| formula | system | method | remark | result |
|---|---|---|---|---|
| methylated a-SiO₂ (SiOCH model) with 2.8 Si-CH₃ and 1.4 OH per nm² | reaction OH* + iPrOH → OiPr* + H2O (iPrOH = isopropanol), 1.45 nm² cell, gas at 10 Pa | transition-state theory on r²SCAN+rVV10 | this method missed its lab check on sticking probabilities; one patch of a glass that a learned potential made; the slab may have a lower form | log10 of the net turnover frequency in s⁻¹ at 150 °C, neglecting competing reactions -7.2; log10 of the net turnover frequency in s⁻¹ at 250 °C, neglecting competing reactions -6.1; log10 of the net turnover frequency in s⁻¹ at 350 °C, neglecting competing reactions -5.3; log10 of the net turnover frequency in s⁻¹ at 450 °C, neglecting competing reactions -4.7 |
| Mo (110), bare | reaction MoCl5 → MoCl4* + Cl* at a full inhibitor layer of benzaldehyde (bound by benzaldehyde → C7H5O* + ½ H2; 2.0 per nm²), less one molecule per cell,, 1.54 nm² cell, gas at 10 Pa | transition-state theory on r²SCAN+rVV10 | not checked against measurements; an upper limit; other bonds change too; with estimated vibrations | log10 of the net turnover frequency in s⁻¹ at 250 °C, neglecting competing reactions 4.1; log10 of the net turnover frequency in s⁻¹ at 400 °C, neglecting competing reactions 4.1; log10 of the net turnover frequency in s⁻¹ at 550 °C, neglecting competing reactions 4.0 |
| Si(100) (2×1) reconstructed surface with every dimer atom capped by one Cl | reaction SiH4 → SiH3* + H* (opening one of the surface's Si-Si bonds), 1.18 nm² cell, gas at 10 Pa | transition-state theory on ωB97M-V//r²SCAN+rVV10 | r2SCAN+rVV10 missed its lab check on sticking probabilities; the product can fall back, so it assumes a further step that takes 1 s; with estimated vibrations | log10 of the net turnover frequency in s⁻¹ at 150 °C, neglecting competing reactions -27.6; log10 of the net turnover frequency in s⁻¹ at 250 °C, neglecting competing reactions -22.0; log10 of the net turnover frequency in s⁻¹ at 350 °C, neglecting competing reactions -18.1; log10 of the net turnover frequency in s⁻¹ at 450 °C, neglecting competing reactions -15.8 |
| Ru (0001), bare | reaction HfI4 → HfI3* + I* at a full inhibitor layer of pyridine (bound by pyridine → pyridine*; 2.5 per nm²), 1.57 nm² cell, gas at 10 Pa | transition-state theory on rev-vdW-DF2//r²SCAN+rVV10 | not checked against measurements; from a constrained structure, not a true saddle; the inhibitors move aside, over an unknown barrier; the product can fall back, so it assumes a further step that takes 1 s; with estimated vibrations | log10 of the net turnover frequency in s⁻¹ at 150 °C, neglecting competing reactions 2.1; log10 of the net turnover frequency in s⁻¹ at 250 °C, neglecting competing reactions -1.1; log10 of the net turnover frequency in s⁻¹ at 350 °C, neglecting competing reactions -3.1 |
| Cu (111), bare | reaction HfCl4 → HfCl3* + Cl* at a full inhibitor layer of hexafluoroacetylacetone (enol) (bound by Hhfac → C5HO2F6* + ½ H2; 2.7 per nm²), 1.48 nm² cell, gas at 10 Pa | transition-state theory on r²SCAN+rVV10 | not checked against measurements; from a constrained structure, not a true saddle; the inhibitors move aside, over an unknown barrier; the product can fall back, so it assumes a further step that takes 1 s; the top may be a constrained point on the way into the layer; with estimated vibrations | log10 of the net turnover frequency in s⁻¹ at 150 °C, neglecting competing reactions -2.4; log10 of the net turnover frequency in s⁻¹ at 250 °C, neglecting competing reactions -1.7; log10 of the net turnover frequency in s⁻¹ at 350 °C, neglecting competing reactions -1.7 |
| bare Pt(111) | reaction HfCl4 → HfCl3* + Cl*, 1.07 nm² cell, gas at 10 Pa | transition-state theory on optB88-vdW//r²SCAN+rVV10 | r2SCAN+rVV10 missed its lab check on sticking probabilities; its electronic state is in doubt; the product can fall back, so it assumes a further step that takes 1 s | log10 of the net turnover frequency in s⁻¹ at 150 °C, neglecting competing reactions 0.3; log10 of the net turnover frequency in s⁻¹ at 250 °C, neglecting competing reactions 0.4; log10 of the net turnover frequency in s⁻¹ at 350 °C, neglecting competing reactions -1.1; log10 of the net turnover frequency in s⁻¹ at 450 °C, neglecting competing reactions -2.6 |
| non-crystalline Al₂O₃ with 7.2 surface OH groups per square nanometer | reaction C6H13S* + H* → HexSH at a full inhibitor layer of hexanethiol (bound by HexSH + OH* → C6H13S* + H2O; 4.5 per nm²), 1.11 nm² cell | transition-state theory on optB88-vdW//r²SCAN+rVV10 | r2SCAN+rVV10 missed its lab check on layers' densities and losses; one patch of a glass that a learned potential made; the slab has a lower form | log10 of the net turnover frequency in s⁻¹ at 150 °C, neglecting competing reactions -4.6; log10 of the net turnover frequency in s⁻¹ at 250 °C, neglecting competing reactions 0.1; log10 of the net turnover frequency in s⁻¹ at 350 °C, neglecting competing reactions 3.3; log10 of the net turnover frequency in s⁻¹ at 450 °C, neglecting competing reactions 5.5 |
| bare (100) face of TiN | reaction [C2H6N]* + Mo(PhEt)2 → [C2H6N]Mo(PhEt)* + PhEt (Mo(PhEt)2 = bis(ethylbenzene)molybdenum) at a full inhibitor layer of bis(dimethylamino)dimethylsilane (bound by SiMe2(NMe2)2 → SiC4H12N* + C2H6N*; 1.1 per nm²), less one molecule per cell,, 1.78 nm² cell, gas at 10 Pa | transition-state theory on r²SCAN+rVV10 | not checked against measurements; a structure isn't fully relaxed; from a constrained structure, not a true saddle; its electronic state is in doubt; the separated products may be too high; the true top may be higher; with estimated vibrations | log10 of the net turnover frequency in s⁻¹ at 150 °C, neglecting competing reactions -16.9; log10 of the net turnover frequency in s⁻¹ at 250 °C, neglecting competing reactions -14.0; log10 of the net turnover frequency in s⁻¹ at 350 °C, neglecting competing reactions -12.0 |
| non-crystalline HfO₂ with 6.7 surface OH groups per square nanometer | reaction [C5H13O2Si]* + Ru(tmm)(CO)3 → [C5H13O2Si]Ru(tmm)(CO)2* + CO (Ru(tmm)(CO)3 = tricarbonyl(trimethylenemethane)ruthenium) at a full inhibitor layer of trimethoxy(propyl)silane (bound by Si(nPr)(OMe)3 + H* → SiC5H13O2* + CH4O; 2.5 per nm²), less one molecule per cell,, 1.19 nm² cell, gas at 10 Pa | transition-state theory on HSE06-D3(BJ)//r²SCAN+rVV10 | not checked against measurements; an unconfirmed saddle; one patch of a glass that a learned potential made; with estimated vibrations | log10 of the net turnover frequency in s⁻¹ at 150 °C, neglecting competing reactions -15.4; log10 of the net turnover frequency in s⁻¹ at 250 °C, neglecting competing reactions -12.8; log10 of the net turnover frequency in s⁻¹ at 350 °C, neglecting competing reactions -11.0 |
| amorphous Si₃N₄ film surface with NH₂ and NH site densities of 4.3 and 4.3 nm⁻², respectively | reaction [CH3O3S]* + Mo(CO)6 → [CH3O3S]Mo(CO)5* + CO at a full inhibitor layer of methanesulfonic acid (bound by MeSO3H + NH2* → CH3SO3* + NH3; 3.4 per nm²), 1.16 nm² cell, gas at 10 Pa | transition-state theory on r²SCAN+rVV10 | not checked against measurements; its edge-sharing tetrahedra may be unusually reactive; one patch of a glass that a learned potential made; the slab has a lower form; with estimated vibrations | log10 of the net turnover frequency in s⁻¹ at 150 °C, neglecting competing reactions -9.0; log10 of the net turnover frequency in s⁻¹ at 250 °C, neglecting competing reactions -7.2; log10 of the net turnover frequency in s⁻¹ at 350 °C, neglecting competing reactions -6.0 |
| bare Ir(111) | reaction RuO4 → RuO3* + O*, 1.02 nm² cell, gas at 10 Pa | transition-state theory on rev-vdW-DF2//r²SCAN+rVV10 | this method missed its lab check on sticking probabilities; a higher saddle may lie on the way; a lower, reacted state exists; an upper limit; no saddle was found | log10 of the net turnover frequency in s⁻¹ at 150 °C, neglecting competing reactions 4.3; log10 of the net turnover frequency in s⁻¹ at 250 °C, neglecting competing reactions 4.3; log10 of the net turnover frequency in s⁻¹ at 350 °C, neglecting competing reactions 4.2; log10 of the net turnover frequency in s⁻¹ at 450 °C, neglecting competing reactions 4.2 |
| amorphous Ta2O5 with 4.7 OH per nm² | reaction O-H* + Ru(dmbd)(CO)3 → O-Ru(CO)3(dmbd·H)* (Ru(dmbd)(CO)3 = tricarbonyl(2,3-dimethylbutadiene)ruthenium), 1.27 nm² cell, gas at 10 Pa | transition-state theory on rev-vdW-DF2//r²SCAN+rVV10 | this method missed its lab check on sticking probabilities; a lower path may exist; one patch of a glass that a learned potential made; the product can fall back, so it assumes a further step that takes 1 s; the slab has a lower form | log10 of the net turnover frequency in s⁻¹ at 150 °C, neglecting competing reactions -4.8; log10 of the net turnover frequency in s⁻¹ at 250 °C, neglecting competing reactions -6.8; log10 of the net turnover frequency in s⁻¹ at 350 °C, neglecting competing reactions -8.1; log10 of the net turnover frequency in s⁻¹ at 450 °C, neglecting competing reactions -9.1 |